Simulation summary

With harmonic transition-state theory on r2SCAN+rVV10//rev-vdW-DF2, we obtain for the step SiN(CH3)2(ad) + H(ad) → HN(CH3)2(ad) + Si(ad) on the Si termination of PtSi(011) in the b < a < c cell setting (remark: the same calculation in rev-vdW-DF2 missed its lab check on barriers; the saddle is only one stage's, and another may be higher; DFT didn't follow the whole path) a log10 of the forward rate constant in s⁻¹ at 200 °C, per site at unit coverages of -7.1, a log10 of the forward rate constant in s⁻¹ at 300 °C, per site at unit coverages of -3.3, a log10 of the forward rate constant in s⁻¹ at 400 °C, per site at unit coverages of -0.7 and a log10(k_rev/s⁻¹) at 300 °C, per site at unit coverages of -0.3.
Calculations on the aqueous cleavage of the Si-C bond of SiF3-CH(SiH3)2 (a cluster model of SiC or SiCO) by water (3 further explicit waters, in pure water, associative path) with LC-ωPBE-D3(BJ)/SMD//B3LYP-D4 (remark: this method missed its lab check) yield a ΔG‡ at 25 °C (maximum rise in G from the reactants or any prior minimum) of 144.2 kJ mol⁻¹ and a log10 of the per-bond transition state theory rate in s⁻¹ at 25 °C in pure H2O of -12.5.
With PBEsol on HSE06 geometries, we obtain for N on O's site with added H (charge 0; 1.7 Å into the amorphous InGaZn4O7 from the interface; nearest its centre are H at 0.5 Å, N at 0.5 Å and Zn at 2.0 Å) in a stack of bilayer of a-Al2O3 on top of a-InGaZn4O7 (remark: atoms' shifts narrowly missed their lab check; one small model of the interface; a lower structure may be missing) a defect-induced initial-state ΔE_B(Al 2p) for one atom at a distance of 3.0 Å from the defect center of 0.05 eV, a defect-induced initial-state ΔE_B(O 1s) for one atom at a distance of 3.0 Å from the defect center of 0.05 eV, a defect-induced initial-state ΔE_B(O 1s) for one atom at a distance of 3.1 Å from the defect center of 0.02 eV, an initial-state ΔBE(O 1s) due to the defect (avg. of 3 atoms, 3.3 Å from defect center) of -0.07 eV, a defect-induced initial-state ΔE_B(Zn 2p) for one atom at a distance of 3.4 Å from the defect center of 0.03 eV and a defect-induced initial-state ΔE_B(O 1s) for one atom at a distance of 3.4 Å from the defect center of 0.08 eV.
With r2SCAN-D4/SMD//B3LYP-D4 with no outer waters, we obtain for the exchange reaction HF + [WO2F3(H2O)]⁻ ⇌ H2O + [WOF4(OH)]⁻ in aq. solution (remark: not checked against measurements, and ωB97M-V/SMD's mean absolute error on binding constants is 8.1 log units) a common logarithm of the reaction equilibrium constant at 25 °C of 4.1.
With optB88-vdW//r2SCAN+rVV10, we obtain for the reaction RuO4 → RuO4* (between the inhibitors) at a full inhibitor layer of benzenethiol (bound by PhSH → C6H5S* + ½ H2; 5.4 per nm²), less one molecule per cell, on pristine Cu(111) (1.48 nm² cell) (remark: not checked against measurements; the inhibitors move aside, over an unknown barrier; the top may be a constrained point on the way into the layer) an apparent barrier (transition state vs. separated reactants) of 0.03 eV.
Calculations on gaseous TiI4 with ωB97X-D3(BJ) yield a dipole moment of 0.00 D.
With a collision-limit estimate on ωB97M(2)//PBE0-D3(BJ), we obtain for the gas-phase reaction SiMe3(tBu) → SiMe3 + tBu (remark: not checked against measurements) a log10 k_∞ (s⁻¹), upper bound, 200 °C of -18.4, a log10 k_∞ (s⁻¹), upper bound, 300 °C of -11.6 and a log10 k_∞ (s⁻¹), upper bound, 400 °C of -6.9.
With r2SCAN+rVV10, we obtain for La/Al co-doped SrTiO3 perovskite (1 La replacing Sr and 1 Al replacing Ti per 4 f.u.) (lowest arrangement found, (001) film at -1% biaxial strain, space group P2) (remark: not checked against measurements; for one orientation of the dopants) a total-energy difference (strained minus stress-free cell) of 5.4 meV per formula unit and a mean in-plane stress (positive for tension) of -2.3 GPa.
Calculations on the reaction of gaseous IrH(PF3)4 with 1/3 Si3H8(g) to give solid IrSi, 4 PF3(g) and 11/6 H2(g) with ωB97M-V with measured sublimation enthalpies and rev-vdW-DF2's formation energy of the solid (remark: this method missed its lab check) yield an enthalpy change of the reaction at 298 K of 0.79 eV.
Calculations on the aqueous half-reaction [Fe(C4H4O6)(H2O)4]⁺ + e⁻ ⇌ [Fe(C4H4O6)(H2O)3] + H2O (ligand, in any protonation state: L-tartrate) with ωB97M-V/C-PCM//B3LYP-D4 with no outer waters and a literature proton hydration energy (remark: the same calculation in ωB97M-V/SMD missed its lab check) yield a standard electrode potential relative to the standard hydrogen electrode (SHE) of 1.25 V.
With PBEsol ΔSCF on r2SCAN+rVV10 geometries, we obtain for a C atom (bonded to 2 O and C) of intact adsorbed acetic acid on bare Rh(111) surface (coverage 1.01 per nm²) a C 1s core-level binding energy (CLBE, Fermi-level reference, aligned to one measured peak) of 287.57 eV.
With LAK on r2SCAN geometries, we obtain for an O atom (bonded to 1 Ga and 3 Zn; 3.78 Å from the defect) at interstitial H (charge +1; as a hydroxyl; nearest metals Zn at 2.4 Å, Ga at 2.4 Å, Ga at 2.5 Å, Ga at 2.5 Å and Zn at 2.6 Å) in a-In–Ga–Zn–O with cation ratio In:Ga:Zn = 1:3:6 (remark: such values missed their lab check; a learned potential made the glass; includes a lasting rearrangement of the glass) an oxygen-17 quadrupolar coupling C_Q of 2.57 MHz.
Calculations on InAs (F-43m) with Si replacing 1.56% of the In atoms (2.8×10²⁰ cm⁻³) (periodic array of neutral dopants, at the undoped r2SCAN+rVV10 lattice, no spin-orbit coupling) with LAK on r2SCAN geometries (remark: not checked against measurements) yield an impurity scattering potential for electrons (rms matrix element times cell volume) at q = 0.45 Å⁻¹ and 1.25 eV from the conduction band edge of 210 eV Å³.
With r2SCAN+rVV10, we obtain for HfCl4 adsorbed on a full inhibitor layer of acetic acid (bound by AcOH → C2H3O2* + ½ H2; 7.4 per nm²), less one molecule per cell, on pristine W(110) (1.48 nm² cell) (remark: a better pose may have been missed) a minimum Hf(molecule)–C(inhibitor) distance of 3.82 Å, an elevation of the precursor's Hf above the highest non-hydrogen atom of the undisturbed layer of 3.8 Å and a Bader charge of the adsorbate of -0.11 e.
Calculations on an In atom (bonded to 6 O; 3.51 Å from the defect) at an O vacancy holding two H (charge 0; as two H on metals; the missing O was bonded to 1 In, 1 Ga and 2 Zn; nearest metals Zn at 2.0 Å, Zn at 2.0 Å, Ga at 2.5 Å, In at 2.8 Å and Zn at 3.1 Å) in a-In–Ga–Zn–O with cation ratio In:Ga:Zn = 2:1:2 with LAK on r2SCAN geometries (remark: such values missed their lab check, which had only other elements; a learned potential made the glass; includes a lasting rearrangement of the glass) yield a quadrupole coupling constant C_Q of ¹¹⁵In of 191 MHz.
With LDA on r2SCAN geometries, we obtain for shear displacement of 1/2[1-10] across the (111) slip plane in InAs (F-43m, No. 216) (in the shuffle set, with 2×10²⁰ free holes per cm³) (remark: not checked against measurements) an unstable stacking fault energy γ_usf with in-plane relaxation also allowed of 688 mJ/m².
With PBE0-D3(BJ)//ωB97X-D3(BJ), we obtain for the gas-phase dissociative electron attachment e⁻ + Si(NMe2)(OMe)3 → Si(NMe2)(OMe)2⁻ + OCH3 (remark: not checked against measurements) a thermochemical threshold E_th(0 K) of 3.78 eV.
With r²SCAN, we obtain for an isolated [110] nanowire with a diameter of 0.61 nm, made of NbAs (I41md, No. 109) (8 atoms per repeat, as Nb4As4) (remark: partly reconstructed from the ideal cut) a mean relative bond-length change Δd/d_0 on relaxing the ideal bulk-truncated structure of 3.4 % and a maximum transverse internuclear separation d_max in the wire of 4.5 Å.
With ωB97X-D3(BJ), we obtain for the product complex of the gas-phase ligand exchange Ru(Me-amd)2(CO)2 + SiH2Cl2 → Ru(Me-amd)Cl(CO)2 + SiH2ClN(C(CH3)(NCH3))(CH3) (singlet; Me-amd: N,N'-dimethylacetamidinate) a Si-N internuclear distance for the bond formed in going from reactants to products of 1.77 Å and a Mayer bond order of the Si–N bond formed in the reaction of 0.97.
With LC-ωPBE-D3(BJ)/SMD//B3LYP-D4 with no outer waters, we obtain for the aqueous equilibrium [Al(H2O)6]³⁺ + C3H5O3⁻ ⇌ [Al(C3H5O3)(H2O)4]²⁺ + 2 H2O (ligand, in any protonation state: L-lactate) (remark: the same calculation in ωB97M-V/SMD missed its lab check; the method's mean absolute error on like measurements is 8.8 log units) a log10 of the stability constant at 25 °C of 13.1.
Calculations on Ruddlesden-Popper Sr3Ti2O7 ((001) film clamped to the lattice of SrRuO3, space group I4/mmm, the ideal Ruddlesden-Popper cell's axes a ≤ b, single domain at 0 K and fixed strain) with GGA-PBEsol (remark: the same calculation in r2SCAN+rVV10 missed its lab check) yield a minimum principal static relative permittivity of 28.5, a principal static dielectric constant ε_2 (ε_1 ≤ ε_2 ≤ ε_3) of 305 and a largest eigenvalue of the static dielectric tensor of 327.
With r²SCAN, we obtain for an O atom (bonded to 2 In and 2 Ga; 3.27 Å from the defect) at an O vacancy (charge 0; the missing O was bonded to 2 In and 2 Ga; nearest metals Ga at 1.5 Å, Ga at 1.7 Å, In at 2.3 Å, In at 2.4 Å and Ga at 3.4 Å) in a-In–Ga–Zn–O with cation ratio In:Ga:Zn = 4:1:1 (remark: such values missed their lab check; a learned potential made the glass; the structure isn't a minimum in HSE06) an oxygen-17 quadrupolar coupling C_Q of 4.43 MHz and an electric field gradient asymmetry parameter of 0.33.
With r2SCAN-D4//ωB97X-D3(BJ), we obtain for the gas-phase dissociative electron attachment e⁻ + ZnMe(SiH3) → ZnMe⁻ + SiH3 (remark: not checked against measurements) a thermochemical threshold E_th(0 K) of 2.09 eV.
With optB86b-vdW on r2SCAN geometries, we obtain for Pt migration by the vacancy mechanism in MoSi2 (I4/mmm) (on Si's site, paired with a vacancy of Si) (remark: not checked against measurements; an upper bound; activation energies built on it missed their lab check) a migration energy in the (001) plane of 0.84 eV, an upper bound on the barrier to 3D long-range migration, E_m of 2.63 eV and a highest transition-state energy among the impurity hops, referenced to the ground-state impurity–vacancy complex of 0.30 eV.